DFT results

1. Au4Mo3Ru4Ta (Imm2, orthorhombic): r²SCAN crystal density 14.48 g/cm^3, nearest-neighbor distance averaged over all atoms 2.637 Å, a 4.652 Å, b-axis length 9.312 Å, c-axis length 8.793 Å, mean nearest-neighbour (NN) distance of tantalum for a coordination number of 14 2.930 Å
2. BiCs2F5O (I4mm, tetragonal): r²SCAN (remark: without LO-TO splitting) highest Γ-point phonon frequency 685 cm^-1
3. CGaOSc (R-3m, rhombohedral): GGA-PBEsol second-order elastic constant C13 100.1 GPa, second-order elastic constant C33 293.4 GPa, second-order elastic constant C44 87.87 GPa, Hill-averaged Poisson ratio 0.243, polycrystalline longitudinal sound velocity 8.007 km s⁻¹, vt (polycrystal) 4.664 km s⁻¹
4. AgAlSnSe4 (I-4): GGA-PBEsol volume 26.2 Å3/atom
5. AgCuLa2Pt4Zn4 (P2/m, monoclinic): GGA-PBEsol polycrystalline longitudinal sound velocity 4.314 km s⁻¹, vt (polycrystal) 2.271 km s⁻¹, Debye temperature from elastic wave velocities 291.0 K
6. dinickel boride (C2/m, monoclinic): SevenNet-0 (machine-learned potential) (remark: without LO-TO splitting) highest Γ-point phonon frequency 606 cm^-1
7. Ba2O3Sr (Cmcm, orthorhombic): HSE volume 19.2 Å3/atom
8. Y3CdAl3Ge2 (P-62m): PET-MAD-S 1.6 (machine-learned potential) GH 35.00 GPa, Hill-averaged Young's modulus 90.92 GPa, second-order elastic constant C11 108.4 GPa, second-order elastic constant C12 57.55 GPa, second-order elastic constant C13 52.73 GPa, second-order elastic constant C33 137.2 GPa